Simulation summary

Na2SrPbBr6 [R3]
functional: PET-OMat-S (machine-learned potential)
elastic constant C44: 8.24 GPa
Poisson's ratio (Hill average): 0.327
longitudinal speed of sound in a polycrystal: 2.628 km/s
transverse speed of sound in a polycrystal: 1.333 km/s
elastic Debye temperature: 136.1 K

Ba2ZrPbO6 [Fm-3m], uniaxial strain ε = +1% along [111]
functional: MS0
volume: 15.4 Å³ per atom